Computed values

Calculations on the Cu interstitial (Cu_i) in α-gallium oxide [R-3c, no. 167] with HSE06 yield a d_NN(Cu–O) at q = +3 of 1.95 Å, a d_NN(Cu–O) at q = +2 of 1.96 Å and a d_NN(Cu–O) at q = +1 of 2.06 Å.
With HSE06 (relaxed in HSE06), we obtain for one F atom replacing one O atom in a-InGaZnO4 (at an O site originally bonded to Ga at 1.92 Å, Zn at 2.00 Å, Ga at 2.11 Å, In at 2.25 Å) (remark: a learned potential made the glass; not checked against measurements; one site in one model) an E_c − ε(1-/1+) of -0.70 eV.
Calculations on the ledge along [-12-10] characteristic of vicinal planes tilted towards (0001) from the (10-11) face of ruthenium [P63/mmc, no. 194] (one-layer step derived from non-reconstructed vicinal (10-12), 6.0 Å terraces capped by a narrowly spaced plane pair, second most energetically favorable edge termination at the PBEsol level, its lowest-coordination site being Ru with 7 nearest neighbors) with LDA on rescaled PBEsol geometries (remark: such dipoles came out smaller than the few measured ones) yield a step dipole moment per repeat unit (positive when it reduces the work function) of 0.188 D.
Calculations on the reaction H(g) → H(surface) on clean Cu(100) surface after uptake of 3.9 H atoms/nm² (lateral cell area of 1.01 nm²) with r²SCAN+rVV10 (remark: this method missed its lab check) yield an avg. reaction energy, zero to current coverage of -2.60 eV.
With transition-state theory on optB88-vdW//r²SCAN+rVV10, we obtain for the reaction Ru(C6H6)(chd) → Ru(C6H6)* + chd (with further changes of bonds; Ru(C6H6)(chd) = (benzene)(1,3-cyclohexadiene)ruthenium) on methylated a-SiO2 representing SiOCH, with surface densities of 2.8 nm⁻² for Si-CH3 and 1.4 nm⁻² for OH (A = 1.45 nm², P = 10 Pa) (remark: r2SCAN+rVV10 missed its lab check on sticking probabilities; a lower path may exist; one patch of a glass that a learned potential made; other bonds change too; the adsorbed product is no minimum; the slab may have a lower form; with estimated vibrations) a log₁₀ of the net reaction rate per surface site (s⁻¹) at 150 °C, side reactions ignored of -14.2, a log₁₀ of the net reaction rate per surface site (s⁻¹) at 250 °C, side reactions ignored of -11.9, a log₁₀ of the net reaction rate per surface site (s⁻¹) at 350 °C, side reactions ignored of -10.4 and a log₁₀ of the net reaction rate per surface site (s⁻¹) at 450 °C, side reactions ignored of -9.3.
Calculations on Si(111), with one H on each top Si atom, after adsorbing 5.2 H per nm² (1.15 nm² cell) with RPBE//r²SCAN+rVV10 (remark: a rebuilt layer, which a real surface needn't reach; r2SCAN+rVV10 missed its lab check on level shifts) yield a ΔE_vac vs. the unmodified surface (referenced to the potential deep in the slab) of 0.08 eV.
With HSE06-D3(BJ) on r²SCAN+rVV10 geometries, we obtain for a bilayer of MoSSe (S-Mo-Se from the bottom) on MoSe2 in AbA AcA stacking (stacking listed bottom to top, anions in uppercase, layers strained to a common in-plane lattice constant) (remark: not checked against measurements; sensitive to the layer spacing, which this method didn't relax) a ΔE relative to AbA BaB stacking of 122.79 meV per unit cell.
With transition-state theory on ωB97M-V//r²SCAN+rVV10, we obtain for the reaction PhPO3H2 → PC6H6O3* + H* (PhPO3H2 = phenylphosphonic acid) on OH-terminated amorphous Al2O3 (7.2 OH nm⁻²) (A = 1.11 nm², P = 10 Pa) (remark: r2SCAN+rVV10 missed its lab check on sticking probabilities; includes a surface proton's move; no saddle was found; one patch of a glass that a learned potential made; the slab has a lower form) a log10(r_fwd / s⁻¹) per site at 250 °C, reverse reaction neglected of 4.3.
Calculations on an O atom (neighbours Ga at 1.80 Å (which has 4 O), Ga at 1.82 Å (3 O); 2.83 Å from the defect) at an O vacancy (charge +1; the missing O was bonded to 2 In and 2 Ga; nearest metals Ga at 1.7 Å, In at 2.0 Å, In at 2.4 Å, Ga at 2.5 Å and Ga at 3.4 Å) in amorphous In-Ga oxide (In:Ga = 1:2) with HSE06 on r²SCAN geometries (remark: a learned potential made the glass; this form is never the stable one in HSE06) yield a s-orbital spin population in the atom's PAW sphere of 0.003 electrons and a p-electron spin moment of the atom within its PAW sphere of 0.070 electrons.
Calculations on Sn migration by the vacancy mechanism in wurtzite AlN [P63mc] (path: the lowest for long-range travel within one plane, on Al's site, paired with a vacancy of Al, charge -2) with HSE06 (remark: a rival form or path lies close; not checked against measurements) yield a lowest principal value of the migration dipole tensor, P_saddle − ⟨P_ground⟩ with the ground state averaged over its orientations (positive when it dilates the lattice) of -10.9 eV, an intermediate principal value of the saddle-point elastic dipole tensor relative to the orientation-averaged ground state (positive = expansive) of 1.9 eV and a max. principal value of the migration dipole tensor, transition state minus orientational average of the ground state (> 0 for expansion) of 9.2 eV.
With r²SCAN, we obtain for a Ga atom (neighbours O at 1.81, 1.84 and 1.95 Å; nearest metal Zn at 2.95 Å; 1.67 Å from the defect) with the most spin in its sphere at an O vacancy (charge +1; the missing O was bonded to 1 In, 2 Ga and 1 Zn; nearest metals Ga at 1.7 Å, Zn at 2.0 Å, Ga at 2.3 Å, In at 2.4 Å and Ga at 3.5 Å) in In-Ga-Zn oxide (amorphous, 1:4:1 metal atomic ratio) (remark: a learned potential made the glass; this form is never the stable one in HSE06) a s-orbital spin population in the atom's PAW sphere of 0.090 electrons, a p-electron spin moment of the atom within its PAW sphere of 0.108 electrons and a d-orbital spin population in the atom's PAW sphere of 0.009 electrons.
With r²SCAN with HSE06 band edges, we obtain for substitutional Ru on the Sn site (Ru_Sn) in tetragonal rutile tin dioxide a max. stable charge state q of 2 e and a lowest value of q among the stable charge states of 0.00 e.
With ωB97X-D3(BJ), we obtain for gaseous Hf(OMe)4(PH3)⁺ (doublet, rearranged, cation of: tetramethoxo(phosphine)hafnium) a shortest Hf–O interatomic distance of 1.903 Å and an internuclear separation R(Hf–P) of 2.907 Å.
With HSE06 (relaxed in HSE06), we obtain for N on O's site in amorphous In-Ga-Zn oxide (In:Ga:Zn = 1:1:4) (at an O site originally bonded to Ga at 1.84 Å, Zn at 1.99 Å, In at 2.18 Å, Zn at 2.25 Å) (remark: a learned potential made the glass; not checked against measurements, and a related check on crystals missed; the RPA puts such levels lower in energy; one site in one model) an E_c − ε(1-/1+) of 1.16 eV.
Calculations on cubic Laves phase Al2Sc with LAK (remark: not checked against measurements) yield a ρ₀λ figure of merit in the constant-mean-free-path approximation of 13.8 ×10⁻¹⁶ Ω m².
Calculations on the reaction [C5H13O2Si]* + HfCp(NMe2)3 → NMe2* + [C5H13O2Si]Hf(C5H5)(NMe2)2* (HfCp(NMe2)3 = (cyclopentadienyl)tris(dimethylamido)hafnium) at a full inhibitor layer of trimethoxy(propyl)silane (bound by Si(nPr)(OMe)3 + H* → SiC5H13O2* + CH4O; 2.5 per nm²) on OH-terminated amorphous HfO2 (6.7 OH nm⁻²) (A = 1.19 nm², P = 10 Pa) with transition-state theory on HSE06-D3(BJ)//r²SCAN+rVV10 (remark: not checked against measurements; from a constrained structure, not a true saddle; one patch of a glass that a learned potential made; with estimated vibrations) yield an Arrhenius activation energy of the reaction from the adsorbed state at 250 °C of 3.21 eV, a common logarithm of the forward reaction rate coefficient (per second, from the adsorbed state) at 250 °C of -22.8 and a log10 of the reaction probability per impingement at T = 250 °C of -35.9.